TM predicts that neutral He in an interstitial position (He(i)) in Ru5Rh7 (space group P2/m, monoclinic) (24-atom supercell, Ru-rich conditions) (remark: doubtful: it includes the strain energy of another functional's geometry) has a formation energy of 5.23 eV.

DFT (LDA) predicts that a neutral La vacancy (VLa) (site 2 of 2) in La2YScO6 (space group Pm, monoclinic) (30-atom supercell, referenced to the pure elements) (remark: doubtful: it includes the strain energy of another functional's geometry) has a formation energy of 11.30 eV.

PET-OMat-S (machine-learned potential) gives a neutral Ni antisite on the Mg site (NiMg) in MgHfNi4 (space group F-43m, cubic) (24-atom supercell, referenced to the pure elements) a formation energy of 0.17 eV.

PBEsol+D3 predicts that a neutral P antisite on the As site (PAs) (site 2 of 7) in In8PAs7 (space group Pm, monoclinic) (32-atom supercell, referenced to the pure elements) (remark: doubtful: it includes the strain energy of another functional's geometry) has a formation energy of 0.09 eV.

DFT (LDA) predicts that neutral O in an interstitial position (O(i)) in Ti6Bi2N (space group P-3m1, trigonal) (27-atom supercell, referenced to the pure elements) (remark: doubtful: it includes the strain energy of another functional's geometry) has a formation energy of -5.02 eV.

PET-OMat-S (machine-learned potential) predicts that a neutral Cr vacancy (VCr) in Ti2Cr2CN3 (space group R-3m, rhombohedral) (32-atom supercell, referenced to the pure elements) has a formation energy of 1.62 eV.

DFT-PBEsol predicts that a neutral K vacancy (VK) in KTlTeSe4 (space group Cm, monoclinic) (28-atom supercell, referenced to the pure elements) has a formation energy of 2.81 eV.

DFT-PBEsol gives a neutral native In interstitial (In(i)) in Ir2InO6 (space group P-31m, trigonal) (27-atom supercell, referenced to the pure elements) (remark: doubtful) a formation energy of -0.32 eV.

DFT-PBEsol gives a neutral S antisite on the As site (SAs) in NpAsS (space group P4/nmm, tetragonal) (24-atom supercell, referenced to the pure elements) a formation energy of -0.36 eV.

DFT-HSE06 gives a neutral Se vacancy (site 1 of 2) in Y2Se3 (space group C2/m) (30-atom cell, Y-rich) (remark: doubtful: it includes the strain energy of another functional's geometry) a formation energy of 1.02 eV.

DFT-r2SCAN gives a neutral Ti vacancy (VTi) in Zr2TiAu (space group P4/mmm, tetragonal) (32-atom supercell, referenced to the pure elements) a formation energy of 2.64 eV.

DFT-HSE06 gives a neutral Ti vacancy (site 2 of 3) in Ti5TaN6 (space group C2/m) (36-atom cell, from the pure elements) (remark: doubtful: it includes the strain energy of another functional's geometry) a formation energy of 2.42 eV.

DFT-PBEsol predicts that a neutral Lu-on-Y antisite in YLu2TaO7 (space group Cmcm) (44-atom cell, from the pure elements) has a formation energy of 0.46 eV.

PET-OMat-S (machine-learned potential) gives neutral He in an interstitial position (He(i)) in beta-Hg (32-atom supercell, referenced to the pure elements) a formation energy of 0.34 eV.

BEEF-vdW gives a neutral O vacancy (site 2 of 2) in La2IrRhP2O2 (space group P-4m2) (32-atom cell, from the pure elements) (remark: doubtful: it includes the strain energy of another functional's geometry) a formation energy of 5.25 eV.

DFT (LDA) gives a neutral Se vacancy (VSe) (next to 1 Cd and 3 Hg) in Cd6HgS5Se2 (space group R3m, rhombohedral) (42-atom supercell, referenced to the pure elements) (remark: doubtful: it includes the strain energy of another functional's geometry) a formation energy of 2.03 eV.

PET-OMAD-S (machine-learned potential) predicts that a neutral Y vacancy (VY) (site 2 of 2) in Y4SnC2Bi (space group P-6m2, hexagonal) (32-atom supercell, referenced to the pure elements) has a formation energy of 4.68 eV.

r2SCAN+rVV10 gives a neutral monovacancy (VS) (site 2 of 4) in S (space group P212121, orthorhombic) (32-atom supercell, referenced to the pure elements) (remark: doubtful: it includes the strain energy of another functional's geometry) a formation energy of 0.18 eV.

DFT (LDA) gives a neutral Ti vacancy (site 1 of 3) in MgTi5Ni6 (space group C2/m) (24-atom cell, from the pure elements) (remark: doubtful: it includes the strain energy of another functional's geometry) a formation energy of 1.28 eV.

MACE-MPA-0 (machine-learned potential) predicts that a neutral Ta-on-Cu antisite in TaIr2Cu (space group I4/mmm) (32-atom cell, from the pure elements) has a formation energy of -0.85 eV.

BEEF-vdW predicts that a neutral Au vacancy (VAu) (next to 1 Co, 1 Cu and 6 Sn) in CoAu2Cu3Sn6 (space group P3m1, trigonal) (36-atom supercell, referenced to the pure elements) (remark: doubtful: it includes the strain energy of another functional's geometry) has a formation energy of 0.66 eV.

TM predicts that a neutral Cs vacancy (VCs) in Cs2Li2ThSe4 (space group C2/m, monoclinic) (27-atom supercell, referenced to the pure elements) (remark: doubtful: it includes the strain energy of another functional's geometry) has a formation energy of 3.56 eV.

DFT-r2SCAN predicts that a neutral Sc vacancy (VSc) (site 3 of 4) in Sc8N5 (space group R-3m, rhombohedral) (52-atom supercell, Sc-rich conditions) has a formation energy of 5.07 eV.

SOGGA predicts that a neutral Y vacancy (next to 3 Sb and 3 Te) in Y8Sb3PTe4 (space group R-3m) (32-atom cell, from the pure elements) (remark: doubtful: it includes the strain energy of another functional's geometry) has a formation energy of 2.39 eV.

TM predicts that neutral Li in an interstitial position (Li(i)) in LaOH (space group F-43m, cubic) (24-atom supercell, referenced to the pure elements) has a formation energy of 1.31 eV.

r2SCAN+rVV10 gives a neutral K vacancy (VK) in Rb3KAg2P2 (space group Pm, monoclinic) (32-atom supercell, referenced to the pure elements) a formation energy of 1.57 eV.

DFT-HSE06 gives a neutral Zr-on-Os antisite in ZrOsAs (space group P31m) (27-atom cell, from the pure elements) (remark: doubtful: it includes the strain energy of another functional's geometry) a formation energy of 0.04 eV.

DFT-r2SCAN predicts that a neutral Ag vacancy (VAg) in Mg2AgO6I (space group R3, rhombohedral) (40-atom supercell, referenced to the pure elements) has a formation energy of 0.91 eV.

AM05 gives a neutral native Al interstitial (Al(i)) in Al8As7Sb (space group Cm, monoclinic) (48-atom supercell, referenced to the pure elements) (remark: doubtful: it includes the strain energy of another functional's geometry) a formation energy of 2.70 eV.

PET-MAD-S 1.6 (machine-learned potential) gives a neutral Te vacancy (VTe) in PtSeTe (space group P3m1, trigonal) (27-atom supercell, referenced to the pure elements) (remark: doubtful: it includes the strain energy of another functional's geometry) a formation energy of 2.12 eV.

DFT (LDA) gives a neutral Te-on-Ga antisite (site 1 of 2) in In4Ga3Te6Se (space group P-1) (28-atom cell, from the pure elements) (remark: doubtful: it includes the strain energy of another functional's geometry) a formation energy of 0.52 eV.

DFT-HSE06 predicts that a neutral Zr antisite on the Hf site (ZrHf) in Hf3Zr3TiN8 (space group R-3m, rhombohedral) (30-atom supercell, referenced to the pure elements) (remark: doubtful: it includes the strain energy of another functional's geometry) has a formation energy of -0.03 eV.